Calculated properties

A neutral vacant Bi site (site 2 of 3) in BiSbTe₃ (Cm, no. 8) (40 atoms/cell) was studied in PBE+D3(BJ), where its average nearest-neighbor outward relaxation at the defect site equals -0.086 Å and its greatest distance moved by any host atom equals 0.260 Å. A neutral Se-on-Mn antisite in Mn2TeSe (R-3m) (28-atom cell) was studied in PBEsol, where its average nearest-neighbor outward relaxation at the defect site equals 0.510 Å and its greatest distance moved by any host atom equals 0.741 Å. A neutral Y-on-Al antisite in YAlSi (Cmcm, no. 63) (36 atoms/cell) was studied in PBE, where its average nearest-neighbor outward relaxation at the defect site equals 0.074 Å and its greatest distance moved by any host atom equals 0.092 Å. Within PBEsol, a neutral vacant Al site in aluminium arsenide (Cmc2₁, no. 36) (biaxial ε∥ = -1% on (101̄0), 32 atoms/cell) is found to have an average nearest-neighbor outward relaxation at the defect site of -0.283 Å and a greatest distance moved by any host atom of 0.299 Å.